Calculated properties

* Zn3PbTeSeS2 [Pm]: PBEsol mean electronic relative permittivity 8.628, long-wavelength refractive index (mean over directions) 2.937